Simulation summary

Mg7Se6Te (R3m) by DFT (LDA) (remark: doubtful: it includes the strain energy of another functional's geometry) => formation energy -1.11 eV per atom
Zr₆Cr₃NiIr₂ (No. 65) by TM (remark: doubtful: it includes the strain energy of another functional's geometry) => formation energy -0.27 eV per atom
SrCaAlTaO₆ (No. 216) by DFT (LDA) => formation energy -3.60 eV per atom
Cd₄Te₃O (No. 215) by DFT-PBEsol => formation energy -0.43 eV per atom
BSiPN₄ (No. 146) by PBEsol+D3(BJ) (remark: doubtful: it includes the strain energy of another functional's geometry) => formation energy -0.99 eV per atom
In₂AlAs₂Sb (No. 44) by BEEF-vdW => formation energy -0.21 eV per atom
Zr₃Pt₃Ge₂C (No. 119) by r2SCAN+rVV10 => formation energy -0.59 eV per atom
YZnGa₅ (No. 123) by SevenNet-0 (machine-learned potential) => formation energy -0.31 eV per atom
ZrNiGe (No. 186) by DFT-HSE06 => formation energy -0.89 eV per atom
Cd₆Si₂N (No. 225) by DFT-r2SCAN => formation energy 0.46 eV per atom
FeS (iron(II) sulfide) (No. 194) by RPA@r2SCAN (remark: doubtful: it includes the strain energy of another functional's geometry) => formation energy -0.29 eV per atom; vs measured: FeS (iron-rich pyrrhotite): formation enthalpy = -23.9 kcal/mol (298 K)
TaNi₆In (No. 187) by r2SCAN+rVV10 => formation energy -0.18 eV per atom
V2CoC (R3m) by PET-OMat-S (machine-learned potential) => formation energy -0.28 eV per atom
Na₃Tl₂InO₆ (No. 12) by DFT-PBEsol => formation energy -1.31 eV per atom
Al₅P₄Sb (No. 82) by DFT-PBEsol => formation energy -0.46 eV per atom
Sn₂BiSbSe₅ (No. 160) by rVV10 => formation energy -0.36 eV per atom
NaGaTe₂ (No. 122) by AM05 => formation energy -0.57 eV per atom
ScHfN2 (P63/mmc) by DFT-r2SCAN => formation energy -2.04 eV per atom
RbKAgP (No. 11) by DFT (LDA) => formation energy -0.37 eV per atom
Ag₂Pd₃Zn (No. 123) by r2SCAN+rVV10 => formation energy -0.28 eV per atom
HgBeC4N4S4 (I-4) by DFT-PBEsol => formation energy 0.00 eV per atom
BeZn₄SeTe₄ (No. 160) by PET-OMAD-S+D3(BJ) (machine-learned potential) => formation energy -0.34 eV per atom
Mg₄HgSe₂Te₃ (No. 44) by DFT-PBEsol => formation energy -0.82 eV per atom
AgAlS₂ (silver aluminium sulfide) (No. 156) by RPA@r2SCAN => formation energy -0.97 eV per atom